Simulation summary

When trigonal NiPtSn2 (P-3m1) is calculated with r2SCAN, the average Bader volume of Ni is 13.6 Å^3, the average Bader volume of Pt is 22.6 Å^3 and the average Bader volume of Sn is 19.1 Å^3.

We ran r²SCAN+U on tetragonal Ag3FeO4 (I-42m) and found that its average Bader volume of Ag is 18.7 Å^3, its average Bader volume of Fe is 9.1 Å^3 and its average Bader volume of O is 13.1 Å^3.

We ran r2SCAN on Cu2AsSe2S (Cmc21) and found that its average Bader volume of Cu is 14.6 Å^3, its average Bader volume of As is 23.4 Å^3, its average Bader volume of Se is 27.0 Å^3 and its average Bader volume of S is 25.4 Å^3.

We ran r2SCAN on hexagonal Ba5InAl5 (P-6m2) and found that its average Bader volume of Ba is 31.8 Å^3, its average Bader volume of In is 61.0 Å^3 and its average Bader volume of Al is 28.7 Å^3.

When monoclinic Ba2BS6 (P2_1/c) is calculated with r²SCAN+rVV10, the average Bader volume of Ba is 26.6 Å^3, the average Bader volume of B is 4.1 Å^3 and the average Bader volume of S is 28.1 Å^3.

We ran r2SCAN on CrB-type ThCo and found that its average Bader volume of Th is 23.1 Å^3 and its average Bader volume of Co is 17.7 Å^3.

When cubic Hf3Co6Ga2 (Im-3m) is calculated with r2SCAN, the average Bader volume of Hf is 15.9 Å^3, the average Bader volume of Co is 12.8 Å^3 and the average Bader volume of Ga is 14.9 Å^3.

We ran r²SCAN+U on RbCr2HfO8 (C2/m) and found that its average Bader volume of Rb is 27.3 Å^3, its average Bader volume of Cr is 7.6 Å^3, its average Bader volume of Hf is 10.1 Å^3 and its average Bader volume of O is 18.0 Å^3.